Ca11AlSb9 (Iba2) by r²SCAN+rVV10 -> V$_{zz}$(Al) -1.08 ×10²¹ V/m², η$_{Q}$(Al) 0.97, unsigned quadrupole coupling constant (QCC) of Al 3.84 MHz, position of the highest-frequency peak in the aluminum NQR spectrum 1.02 MHz
trigonal NbFe$_{3}$Ba$_{3}$Si$_{2}$O$_{14}$ (P321) by r²SCAN+U -> V$_{zz}$(Ba) 6.29 ×10²¹ V/m², η$_{Q}$(Ba) 0.92, unsigned quadrupole coupling constant (QCC) of Ba 35.9 MHz, position of the highest-frequency peak in the barium NQR spectrum 20.4 MHz, V$_{zz}$(Fe) -6.79 ×10²¹ V/m², η$_{Q}$(Fe) 0.07
tetragonal UK$_{2}$CsF$_{8}$ (I4/mmm) by r²SCAN+U -> V$_{zz}$(Cs) 11.5 ×10²¹ V/m², η$_{Q}$(Cs) 0.00, unsigned quadrupole coupling constant (QCC) of Cs 0.952 MHz, position of the highest-frequency peak in the cesium NQR spectrum 0.204 MHz, V$_{zz}$(K) 0.65 ×10²¹ V/m², η$_{Q}$(K) 0.00
monoclinic IrCs$_{2}$O$_{2}$F$_{4}$ (C2/m) by r2SCAN -> V$_{zz}$(Cs) 3.12 ×10²¹ V/m², η$_{Q}$(Cs) 0.12, unsigned quadrupole coupling constant (QCC) of Cs 0.259 MHz, position of the highest-frequency peak in the cesium NQR spectrum 0.055 MHz, V$_{zz}$(O) 9.60 ×10²¹ V/m², η$_{Q}$(O) 0.35
orthorhombic NiY$_{2}$La (Cmcm) by r2SCAN -> V$_{zz}$(Ni) 6.09 ×10²¹ V/m², η$_{Q}$(Ni) 0.44, unsigned quadrupole coupling constant (QCC) of Ni 23.9 MHz, position of the highest-frequency peak in the nickel NQR spectrum 12.3 MHz
orthorhombic Pd$_{6}$Ti$_{5}$Mg (Immm) by r2SCAN -> V$_{zz}$(Mg) -0.35 ×10²¹ V/m², η$_{Q}$(Mg) 0.37, unsigned quadrupole coupling constant (QCC) of Mg 1.70 MHz, position of the highest-frequency peak in the magnesium NQR spectrum 0.497 MHz
monoclinic Pb$_{5}$GeSe$_{6}$ (C2/m) by r²SCAN+rVV10 -> V$_{zz}$(Ge) 1.07 ×10²¹ V/m², η$_{Q}$(Ge) 0.09, unsigned quadrupole coupling constant (QCC) of Ge 5.08 MHz, position of the highest-frequency peak in the germanium NQR spectrum 0.847 MHz
orthorhombic Zr$_{6}$Hf$_{5}$Sc (Cmmm) by r2SCAN -> V$_{zz}$(Sc) 0.72 ×10²¹ V/m², η$_{Q}$(Sc) 0.64, unsigned quadrupole coupling constant (QCC) of Sc 3.82 MHz, position of the highest-frequency peak in the scandium NQR spectrum 0.783 MHz
hexagonal Ga$_{3}$CuTi$_{5}$ (P6$_{3}$/mcm) by r2SCAN -> V$_{zz}$(Cu) -0.91 ×10²¹ V/m², η$_{Q}$(Cu) 0.00, unsigned quadrupole coupling constant (QCC) of Cu 4.85 MHz, position of the highest-frequency peak in the copper NQR spectrum 2.42 MHz, V$_{zz}$(Ga) -4.78 ×10²¹ V/m², η$_{Q}$(Ga) 0.39
rhombohedral Zn$_{2}$Ni$_{9}$Y (R-3m) by r2SCAN -> V$_{zz}$(Y) 5.60 ×10²¹ V/m², η$_{Q}$(Y) 0.00, V$_{zz}$(Zn) -0.47 ×10²¹ V/m², η$_{Q}$(Zn) 0.00, unsigned quadrupole coupling constant (QCC) of Zn 1.40 MHz, position of the highest-frequency peak in the zinc NQR spectrum 0.420 MHz
Sr2Gd2Ge2O (I4/mmm) by r2SCAN -> V$_{zz}$(Sr) 0.53 ×10²¹ V/m², η$_{Q}$(Sr) 0.00, unsigned quadrupole coupling constant (QCC) of Sr 3.89 MHz, position of the highest-frequency peak in the strontium NQR spectrum 0.648 MHz, V$_{zz}$(Gd) -12.0 ×10²¹ V/m², η$_{Q}$(Gd) 0.28
orthorhombic Y$_{4}$Se$_{3}$S (Cmmm) by r2SCAN -> V$_{zz}$(S) 0.15 ×10²¹ V/m², η$_{Q}$(S) 0.98, unsigned quadrupole coupling constant (QCC) of S 0.247 MHz, position of the highest-frequency peak in the sulfur NQR spectrum 0.142 MHz
Sr2Cu4GeSb3 (P-4m2) by r2SCAN -> V$_{zz}$(Sr) 1.79 ×10²¹ V/m², η$_{Q}$(Sr) 0.30, unsigned quadrupole coupling constant (QCC) of Sr 13.2 MHz, position of the highest-frequency peak in the strontium NQR spectrum 2.18 MHz, V$_{zz}$(Ge) -17.0 ×10²¹ V/m², η$_{Q}$(Ge) 0.00
rhombohedral RhPt$_{3}$Te$_{8}$ (R-3m) by r²SCAN+rVV10 -> V$_{zz}$(Rh) 4.23 ×10²¹ V/m², η$_{Q}$(Rh) 0.00
monoclinic Al$_{5}$CuTe$_{8}$ (C2) by r²SCAN+rVV10 -> V$_{zz}$(Cu) 0.41 ×10²¹ V/m², η$_{Q}$(Cu) 0.97, unsigned quadrupole coupling constant (QCC) of Cu 2.21 MHz, position of the highest-frequency peak in the copper NQR spectrum 1.27 MHz
triclinic C$_{18}$H$_{15}$ClN$_{2}$ (P-1) by r²SCAN+rVV10 -> V$_{zz}$(Cl) 34.9 ×10²¹ V/m², η$_{Q}$(Cl) 0.15, unsigned quadrupole coupling constant (QCC) of Cl 69.0 MHz, position of the highest-frequency peak in the chlorine NQR spectrum 34.6 MHz